Computed values

NH4V(HPO3)2 (Cmc21)
functional: r2SCAN+U+rVV10
mean Bader charge (N): -1.15 e
mean Bader charge (H): 0.14 e
mean Bader charge (V): 2.07 e
mean Bader charge (P): 3.67 e
mean Bader charge (O): -1.52 e

Rh2IrAu (P4/mmm)
functional: r2SCAN
mean Bader charge (Rh): 0.10 e
mean Bader charge (Ir): -0.03 e
mean Bader charge (Au): -0.18 e

Eu11Cd6Sb12 (C2/m)
functional: r2SCAN+rVV10
mean Bader charge (Eu): 1.31 e
mean Bader charge (Cd): 0.09 e
mean Bader charge (Sb): -1.24 e

Y3RhPt (P21/c)
functional: r2SCAN
mean Bader charge (Y): 1.53 e
mean Bader charge (Rh): -2.19 e
mean Bader charge (Pt): -2.41 e

Ni3AuP8 (R-3)
functional: r2SCAN
mean Bader charge (Ni): 0.21 e
mean Bader charge (Au): -0.16 e
mean Bader charge (P): -0.06 e

Ba3Pt3In (C2/m)
functional: r2SCAN
mean Bader charge (Ba): 1.21 e
mean Bader charge (Pt): -1.33 e
mean Bader charge (In): 0.36 e

Ta2Al5Ge5 (Cmcm)
functional: r2SCAN
mean Bader charge (Ta): 0.44 e
mean Bader charge (Al): 1.29 e
mean Bader charge (Ge): -1.47 e

LiBiUS4 (Imma)
functional: r2SCAN+rVV10
mean Bader charge (Li): 0.91 e
mean Bader charge (Bi): 1.38 e
mean Bader charge (U): 2.13 e
mean Bader charge (S): -1.10 e